Simulation summary

When the reaction MoOCl4 → MoOCl3* + Cl* at a full inhibitor layer of acetic acid (bound by AcOH → C2H3O* + O* + ½ H2; 3.9 per nm²), less one molecule per cell, on bare Mo(110) (1.54 nm² cell) is calculated with rev-vdW-DF2//r²SCAN+rVV10 (remark: not checked against measurements), the reaction energy (from the separated reactants to the adsorbed products) is -3.44 eV. When the dissociation of adsorbed CH3C(CH3)C(CH3)CH3 into adsorbed CH3C(CH2)C(CH3)CH3 and H on Ru(10-11) is calculated with r²SCAN+rVV10//rev-vdW-DF2 (remark: not checked against measurements), the reaction energy (each species adsorbed separately) is -0.69 eV.